Calculated properties

rev-vdW-DF2 predicts that Cl2 In1 N1 O2 (C2/c) has a density of 3.09 g/cm³.

DFT-r2SCAN predicts that C1 F4 Mg1 N2 Na1 Sc1 (Pnma) has a density of 2.63 g/cm³, an energy above competing phases of 58 meV/atom and a cohesive energy of 5.34 eV/atom.

DFT-r2SCAN gives cadmium titanate (R3c) a density of 6.12 g/cm³, an energy above competing phases of 30 meV/atom and a cohesive energy of 5.37 eV/atom. When CdTiO3 (orthorhombic, Pnma) is measured, the density is 6.5 g/cm³ (298 K).

r²SCAN+rVV10 gives Sb3 Sn4 (R-3m) a density of 6.87 g/cm³, an energy above competing phases of 6 meV/atom, a cohesive energy of 3.19 eV/atom and a states at Fermi level of 0.31 per eV per atom.